First-principles data

Calculations on an isolated pair of neutral C and Ag atoms (lowest electronic state found, head-on collision, by centre-of-mass energy) with scalar-relativistic CCSD(T) (remark: not checked against measurements) yield an apsis of the collision at 1 eV of 1.531 Å, an apsis of the collision at 3 eV of 1.432 Å, an apsis of the collision at 10 eV of 1.253 Å, an apsis of the collision at 30 eV of 1.044 Å, an apsis of the collision at 100 eV of 0.812 Å and an apsis of the collision at 300 eV of 0.620 Å.

With PBE0-D3(BJ), we obtain for the gas-phase reaction AlH2Br → AlH + HBr (remark: not checked against measurements; the saddle lies below the separated products) a single-step enthalpy barrier at 298 K of 261.9 kJ/mol and a ΔS‡ (298 K, 1 bar), one step of 11 J/(mol K).

With ωB97M-V, we obtain for the gas-phase reaction cyclo[CH(CH2CH3)CH2CH2CH2CH2CH2] → cyclo[C(CH2CH3)CH2CH2CH2CH2CH] + H2 a magnitude of the imaginary frequency at the transition state of 2036 cm^-1, a shortest C-H distance in the transition state (breaking bond) of 1.420 Å, a longest C-H distance in the transition state (breaking bond) of 1.654 Å and a r‡(H–H), forming bond of 1.212 Å.

With r²SCAN+rVV10, we obtain for the reaction [C2H3O2]* + Mo(NMe2)4 → NMe2* + [C2H3O2]Mo(NMe2)3* (Mo(NMe2)4 = tetrakis(dimethylamido)molybdenum) at a full inhibitor layer of acetic acid (bound by AcOH → C2H3O2* + ½ H2; 7.4 per nm²) on clean W(110) (A = 1.48 nm² per cell) (remark: not checked against measurements; from a constrained structure, not a true saddle) an apparent barrier (transition state vs. separated reactants) of 7.86 eV and an activation barrier relative to the adsorbed state of 8.41 eV.

Calculations on the surface reaction RuCl2(CO)3(ads) + SiI3(ads) → RuCl(CO)3(ads) + SiClI3(ads) on the Ru/Si-terminated (110) surface of CsCl-type RuSi with rev-vdW-DF2 (remark: further bonds break past the saddle) yield a d$_{TS}$(Ru-Cl), breaking bond of 3.00 Å, a forming Cl-Si bond distance at the TS of 2.62 Å, a ν$_{imag}$ of the transition state (magnitude, slab frozen) of 104 cm^-1, a q$_{Bader}$(ads) at the TS of -0.89 e and a zero-point energy correction to the forward activation energy of 0.01 eV.

With RPBE//r²SCAN+rVV10, we obtain for the reaction ZnH* + F* → Zn vacancy + ZnHF(g) at a top Zn atom (originally bonded to 5 F) on ZnF$_2$ (110) (surface area of 1.65 nm² per cell) (remark: not checked against measurements; a state may be metastable) an energy cost of releasing the etch product from the surface into the gas phase of 1.05 eV.

Calculations on the fcc Cu Σ9 (221)[1-10] symmetrical tilt grain boundary containing Si (substitutional at Cu site, 1.3 solute atoms/nm²) with PBEsol + Landauer transport (remark: the same calculation in r2SCAN missed its lab check on pure metals' clean boundaries; may not be converged) yield an excess specific resistance relative to the clean boundary of 0.010 fΩ m², a resistance–area product (RA) of 0.256 fΩ m², a mean reflection coefficient for electrons of 22.6 % and a Landauer conductance per unit area of 0.8825 ×10¹⁵ S/m².

With LAK on r²SCAN geometries, we obtain for an O atom (bonded to 2 In and 2 Zn; 3.48 Å from the defect) at interstitial H (charge +1; as a hydroxyl; nearest metals Zn at 2.3 Å, In at 2.5 Å, In at 2.6 Å, Ga at 2.8 Å and Zn at 3.0 Å) in InGaZnO$_4$ (amorphous) (remark: such values missed their lab check; a learned potential made the glass) a ¹⁷O C_Q of -3.38 MHz.